Task: estimate the r²SCAN result for Ta2BC [Cmcm].
Answer: cell volume per atom 11.3 Å3/atom

Task: estimate the r²SCAN result for Os4Ir [R3m].
Answer: cell volume per atom 14.1 Å3/atom

Task: estimate the r²SCAN result for Th2VN3 [Immm].
Answer: cell volume per atom 14.8 Å3/atom

Task: estimate the r2SCAN+U result for RbCr3O8 [P-3].
Answer: cell volume per atom 15.1 Å3/atom